HSE gives ZrNbO4F (space group C2/m) (remark: doubtful: two programs disagree under PBEsol) a formation energy of -3.25 eV/atom.

r²SCAN+SOC gives GaZr$_2$Hf$_2$Si (space group C2, monoclinic) a formation energy of -0.65 eV/atom.

r²SCAN gives AlRhIrMg (space group F-43m, cubic) a formation energy of -0.83 eV/atom.

HSE gives NiCu$_3$PdSc (space group R3m, rhombohedral) (remark: doubtful: it includes the strain energy of another functional's geometry) a formation energy of -0.37 eV/atom.

HSE gives Ru3Co3Ni2Al4 (space group P2/m) (remark: doubtful: it includes the strain energy of another functional's geometry) a formation energy of -0.39 eV/atom.

PET-OMat-S (machine-learned potential) gives PtPdY$_3$La$_2$ (space group P-1, triclinic) a formation energy of -0.64 eV/atom.

PET-OMAD-S (machine-learned potential) gives In2Al3GaP4As2 (space group C2) a formation energy of -0.37 eV/atom.

r²SCAN+D3(BJ) predicts that an ultrathin sheet of HfS2Se2Ta (space group P2/m) (layer number N = 1) has a formation energy of -1.28 eV/atom.

rVV10 predicts that VHf$_3$S$_4$Se$_4$ (space group Pm, monoclinic) has a formation energy of -1.29 eV/atom.

HSE predicts that Al$_2$Pd$_4$Mg$_3$ (space group P-3m1, trigonal) (remark: doubtful: it includes the strain energy of another functional's geometry) has a formation energy of -0.86 eV/atom.

r²SCAN+SOC predicts that RuMoWV (space group F-43m, cubic) has a formation energy of -0.08 eV/atom.

PET-MAD-S 1.6 (machine-learned potential) gives LaPtInGa2 (space group P4/nmm) a formation energy of -0.87 eV/atom.

PBEsol+D3(BJ) predicts that Al5Ga3Ge4O20 (space group P1) (remark: doubtful: it includes the strain energy of another functional's geometry) has a formation energy of -2.29 eV/atom.

HSE predicts that Pd$_2$PtFe$_3$ (space group Pmmm, orthorhombic) (remark: doubtful: it includes the strain energy of another functional's geometry) has a formation energy of -0.38 eV/atom.

SevenNet-l3i5 (machine-learned potential) gives Cs3GaP2 (space group P21/c) a formation energy of -0.44 eV/atom.

r²SCAN+D3(BJ) gives AgKCsSb (space group Ama2, orthorhombic) a formation energy of -0.47 eV/atom.

rev-vdW-DF2 predicts that ZnRh$_3$La$_2$ (space group P6$_3$/mmc, hexagonal) (remark: doubtful: it includes the strain energy of another functional's geometry) has a formation energy of -0.62 eV/atom.

GGA-PBEsol predicts that AlAuPr (space group Pnma, orthorhombic) has a formation energy of -0.69 eV/atom.

r²SCAN predicts that Ca8AuBi5 (space group I-4) has a formation energy of -1.02 eV/atom.

WC predicts that MgPb$_4$Se$_5$ (space group I4, tetragonal) (remark: doubtful: it includes the strain energy of another functional's geometry) has a formation energy of -0.72 eV/atom.

HSE predicts that NiCo$_2$Ta (space group I-4m2, tetragonal) (remark: doubtful: it includes the strain energy of another functional's geometry) has a formation energy of -0.17 eV/atom.

LDA gives InAl$_7$Pt$_6$Si (space group P1, triclinic) (remark: doubtful: it includes the strain energy of another functional's geometry) a formation energy of -0.89 eV/atom.

GGA-PBEsol gives Sr$_3$Na$_3$P$_2$Sb (space group P-62m, hexagonal) a formation energy of -0.81 eV/atom.

LDA gives MoZrO$_4$ (space group I4$_1$/amd, tetragonal) (remark: doubtful: it includes the strain energy of another functional's geometry) a formation energy of -2.88 eV/atom.

r²SCAN+D3(BJ)+SOC predicts that Rb2HgGeSe4 (space group I-42m) (remark: doubtful: it includes the strain energy of another functional's geometry) has a formation energy of -0.85 eV/atom.

SCAN+rVV10 predicts that Al$_3$InP$_2$Sb$_2$ (space group P3m1, trigonal) (remark: doubtful: it includes the strain energy of another functional's geometry) has a formation energy of -0.29 eV/atom.

HSE gives MnMoNbTa (space group F-43m, cubic) (remark: doubtful: it includes the strain energy of another functional's geometry) a formation energy of 0.26 eV/atom.

MACE-MPA-0 (machine-learned potential) predicts that Pt5Pd3 (space group P4/mmm) has a formation energy of -0.02 eV/atom.

r²SCAN-L predicts that Pd$_2$RuHf$_3$ (space group P4/mmm, tetragonal) (remark: doubtful: it includes the strain energy of another functional's geometry) has a formation energy of -0.65 eV/atom.

r²SCAN+D3(BJ) predicts that Zn$_2$MgN$_2$ (space group P-3m1, trigonal) has a formation energy of -0.37 eV/atom.

SOGGA gives PdNiGe (space group P-62m, hexagonal) a formation energy of -0.42 eV/atom.

r²SCAN predicts that Zr$_5$HfC$_3$O$_2$ (space group Cm, monoclinic) has a formation energy of -1.72 eV/atom.